Simulation summary

| crystal | system | functional | remark | activation energy from the adsorbed reactant [eV] | transition-state energy relative to the gas-phase reactant [eV] |
|---|---|---|---|---|---|
| reaction Ir(EtCp)(cod)* → Ir(cyclo[C(CHCH3)CHCHCHCH])(cod)* + H* on Al/Ir-terminated IrAl(110) | cod: 1,5-cyclooctadiene | rev-vdW-DF2 | this method missed its lab check | 0.72 | -0.26 |